According to harmonic transition-state theory on optB88-vdW//rev-vdW-DF2, the reaction CH3C(CH2)C(CH3)CH3* → dmbd* + H* on Ru(10-15) (dmbd: 2,3-dimethylbutadiene) (remark: the same calculation in rev-vdW-DF2 missed its lab check on barriers) has a base-10 logarithm of the forward reaction rate constant in s⁻¹ at 200 °C of 12.8, a base-10 logarithm of the forward reaction rate constant in s⁻¹ at 300 °C of 12.8, a base-10 logarithm of the forward reaction rate constant in s⁻¹ at 400 °C of 12.9 and a log10 of the reverse rate constant in s⁻¹ at 300 °C, per site at unit coverages of 6.6.